(101) surface of α-cristobalite SiO<sub>2</sub> with 4.9 Q³ silanols per nm², reaction O-AlEt2* + H2O2 → O-AlEt(OOH)* + C2H6 (co-reactant's ligand exchange; following O-H* + AlEt3 → O-AlEt2* + C2H6; the grafted Al is bonded to one O and one OH of the surface), 1.63 nm² surface cell / transition-state theory on rev-vdW-DF2//r²SCAN+rVV10 (remark: r2SCAN+rVV10 missed its lab check on barriers) / log10 of the rate constant of crossing the barrier in s⁻¹ (from the adsorbed state, 300 °C): 8.0 / log10 of the rate constant of crossing the barrier in s⁻¹ (from the adsorbed state, 400 °C): 8.7